First-principles data

Crystal, Symmetry, Case, Functional, Surface energy per unit area [J m-2]
marcasite-type FeSe2, Pnnm, "(010) surface, ending in Se over Fe", r²SCAN, 1.1